Calculated properties

## tungsten disulfide, isolated sheet, biaxial strain ε∥ = +3%
MS2 results
lowest zone-center optical phonon frequency (negative if imaginary): 293.6 cm⁻¹

## cadmium gallate (No. 160)
DFT (PBEsol) results
lowest zone-center optical phonon frequency (negative if imaginary): 26.83 cm⁻¹

## tantalum phosphide (No. 194)
DFT (PBE) results
lowest zone-center optical phonon frequency (negative if imaginary): 142.9 cm⁻¹

## calcium iodide (No. 58), +1.6% strain applied along the [010] axis
DFT (PBEsol) results
lowest zone-center optical phonon frequency (negative if imaginary): 33.94 cm⁻¹
mean high-frequency relative permittivity: 3.981
static refractive index n(0) averaged over directions: 1.995
lab value: unstrained CaI2 (P-3m1): refractive index = 1.8 (at 410 nm)

## Sr₂PbTiO₆ (No. 123)
MACE-MPA-0 (machine-learned potential) results
lowest zone-center optical phonon frequency (negative if imaginary): -280.0 cm⁻¹

## Cu₂AlGaS₄ (No. 82), -3% (001) biaxial strain
DFT (PBE) results
lowest zone-center optical phonon frequency (negative if imaginary): 81.08 cm⁻¹

## B2 MgAu (Pm-3m), +3% biaxial strain in the (111) plane
PET-OMat-S (machine-learned potential) results
lowest zone-center optical phonon frequency (negative if imaginary): 152.6 cm⁻¹

## InGaO₃ (No. 8)
DFT (r2SCAN) results
lowest zone-center optical phonon frequency (negative if imaginary): 38.45 cm⁻¹